Calculated properties

Q: What does DFT (r2SCAN) give for tetragonal CdSnBi₂ (space group I-42d)?
A: The lattice constant a is 6.765 Å, the lattice parameter c is 13.38 Å, the density ρ is 7.041 g/cm³, the nearest-neighbor distance averaged over all atoms is 2.912 Å and the average distance from Bi to its 4 nearest neighbors is 2.919 Å.

Task: estimate the HSE12s result for the monoclinic Li₂CaI₄ (110) surface (space group C2/m) (d_slab = 8.6 Å).
Answer: ionisation energy 7.2 eV

Q: What does DFT (r2SCAN) give for orthorhombic CaCr₂B₆ (space group Immm)?
A: The DOS near EF (about ±0.4 eV) is 0.416 states/eV per atom.

Q: What does hybrid DFT (HSE06) give for monoclinic Au₅Ga₂Ge₂ (space group C2/m) (remark: doubtful: it includes the strain energy of another functional's geometry)?
A: The heat of formation is 0.0 eV atom⁻¹.

Q: What does r2SCAN+rVV10 give for a Zr-on-Ti substitution (site 3 of 4) in trigonal WTi₂C₂Si (space group P3m1) (1 of 16 replaced) (remark: doubtful: the cells may differ in a second way, such as a distortion that only some of them made, so their differences needn't come from the stated change)?
A: The substitution energy E_sub is 0.3 eV.

Q: What does GW (G0W0 from PBEsol) give for orthorhombic ordered Hg₀.₂₅Zn₀.₇₅Te (space group Pmn2₁)?
A: The calculated largest Eg near the Fermi energy is 1.286 eV and the calculated electronic gap between occupied and empty levels is 1.286 eV.

Q: What does DFT (r2SCAN) give for orthorhombic VMo₃ (space group Immm)?
A: The heat of formation is -0.1 eV atom⁻¹.

Q: What does SCAN give for a N-on-P substitution in tetragonal CdSiP₂ (space group I-42d) (1 of 16 replaced) (remark: doubtful: it includes the strain energy of another functional's geometry)?
A: The substitution energy E_sub is 0.0 eV.

Q: What does hybrid DFT (HSE06) give for the tetragonal BeCd₃Te₄ (100) surface (space group I-42m) (d_slab = 12.5 Å)?
A: The calculated minimum direct energy gap is 1.483 eV.

Q: What does SevenNet-0 (machine-learned potential) give for LaAgCuGe2 (space group I-4m2)?
A: The incompressibility is 84 GPa.

Q: What does r2SCAN+D3(BJ)-ATM give for tetragonal BaPd₃Ga₄ (space group P4/mmm)?
A: The heat of formation is -0.6 eV atom⁻¹.

Q: What does DFT (PBEsol) give for tetragonal Ni₇Ge₂Si (space group I4/mmm)?
A: The calculated electronic band gap is 0.0 eV.

Task: estimate the DFT (LDA) result for the tetragonal Fe₂AlSi (110) surface (space group P4/mmm) (d_slab = 7.9 Å).
Answer: net magnetization 0.4 μ_B/atom

Task: estimate the hybrid DFT (HSE06) result for a Sn-on-Si substitution (site 3 of 3) in orthorhombic Y₂Ir₃PtSi₄ (space group C222) (1 of 12 replaced).
Answer: DOS near EF (about ±0.4 eV) 0.320 states/eV per atom

Q: What does DFT (r2SCAN) give for a neutral missing F atom in trigonal CoS₂O₆F₂ (space group P-3) (supercell size: 33 atoms)?
A: The cell spin magnetic moment is 10 μ_B and the maximum atom-resolved spin moment is 2.704 μ_B.

Task: estimate the DFT (PBEsol) result for triclinic Ag₃BiS₂Se₂ (space group P1).
Answer: atomic volume 26 A^3/atom

Task: estimate the DFT (r2SCAN) result for the trigonal MgZn₂N₂ (10-11) surface (space group P-3m1) (d_slab = 12.8 Å).
Answer: electron affinity 3.3 eV

Q: What does AM05 give for a neutral Sn antisite on the Cd site in orthorhombic CdSnGe₂O₇ (space group Imma) (supercell size: 44 atoms)?
A: The calculated largest Eg near the Fermi energy is 0.383 eV and the calculated electronic gap between occupied and empty levels is 0.221 eV.

Task: estimate the r2SCAN+SOC result for tetragonal LaRhPF (space group P4/nmm) (remark: doubtful: it includes the strain energy of another functional's geometry).
Answer: heat of formation -2.4 eV atom⁻¹

In the lab, ZnSe (cubic, F-43m) shows an electron affinity of 4.09 eV.
Q: What does DFT (PBEsol) give for the tetragonal ZnSe (101) surface (space group P4₂/mnm) (d_slab = 10.4 Å)?
A: The electron affinity is 3.8 eV.

Q: What does r2SCAN+D3(BJ) give for Al2B4N5P (space group R3)?
A: The average electron effective mass is 0.78 mₑ.

Task: estimate the DFT (r2SCAN) result for a Ga-on-B substitution in tetragonal Ni₂B (space group I4/mcm) (1 of 8 replaced).
Answer: substitution energy E_sub 1.4 eV

Q: What does r2SCAN+SOC give for the monoclinic LaZrTe₃ (110) surface (space group C2/m) (d_slab = 7.8 Å)?
A: The electron affinity is 4.5 eV.

Q: What does SevenNet-l3i5 (machine-learned potential) give for Sr2CaZn9 (space group C2/m)?
A: The atomic volume is 20 A^3/atom.

Task: estimate the DFT (r2SCAN) result for the orthorhombic V₂FeGa (110) surface (space group Ama2) (d_slab = 7.5 Å).
Answer: DOS near EF (about ±0.2 eV) 0.790 states/eV per atom

Task: estimate the PET-OMat-S+D3(BJ) (machine-learned potential) result for a Sb-on-Si substitution in monoclinic Gd₂Si₂O₇ (space group C2/m) (1 of 6 replaced).
Answer: substitution energy E_sub 6.4 eV

Task: estimate the DFT (PBEsol) result for the (100) surface of Sr2GdO4 (space group Pbam) (6.1 Å film).
Answer: DOS near EF (about ±0.2 eV) 0.541 states/eV per atom, spin polarisation near the Fermi level 99.94 % and maximum atom-resolved spin moment 6.624 μ_B

Q: What does DFT (r2SCAN) give for the (10-10) surface of CaCdPb (space group P-62m) (20.0 Å film)?
A: The calculated electronic band gap is 0.0 eV.

Task: estimate the DFT (PBEsol) result for WCo7Rh (space group Imm2).
Answer: net magnetization 0.9 μ_B/atom

Q: What does DFT (PBEsol) give for monoclinic Zr₂V₂C₃N (space group C2/m)?
A: The DOS near EF (about ±0.4 eV) is 0.423 states/eV per atom.

Q: What does PET-OMAD-S (machine-learned potential) give for the orthorhombic LaAlGe₂ (001) surface (space group Cmcm) (d_slab = 11.8 Å)?
A: The γ_surf is 0.5 J/m^2.

Task: estimate the LDA+U result for a neutral missing U atom in tetragonal UOSe (space group P4/nmm) (supercell size: 24 atoms).
Answer: cell spin magnetic moment 11.21 μ_B and maximum atom-resolved spin moment 1.600 μ_B